First-principles data

[r2SCAN] Lu2C (#166): cell volume per atom = 20.6 Å³ per atom